{"compound": "aqueous [Co(H3SiO4)(H2O)5]²⁺", "system": "octahedral, singlet, ligand bound by 1 O, protonated at O ×3; ligand, in any protonation state: silicate", "method": "B3LYP-D4/C-PCM with 12 explicit outer waters", "⟨r(Co–O_lig)⟩ [Å]": 1.855, "mean Co–O(H2O) bond length [Å]": 1.937, "number of H-bonds donated to outer-shell waters": 11, "hydrogen-bond number NHB (donor: outer waters, acceptor: solute)": 3}